{"formula": "AgAl3As2Te2", "sg": "P-4m2", "case": "Te vacancy", "xc": "r2SCAN+rVV10 with HSE06 band edges", "remark": "further charges may be stable", "ZPL energy for electron capture by the 0 charge state [eV]": 0.78, "relaxation energy for electron capture in charge state 0 [eV]": 0.21, "average phonon energy for electron capture in charge state 0 [meV]": 24, "lower bound on the HR factor for electron capture at charge 0": 8.8, "classical barrier for nonradiative electron capture in the 0 charge state [eV]": 0.40, "emission peak energy for radiative electron capture in charge state 0 [eV]": 0.58}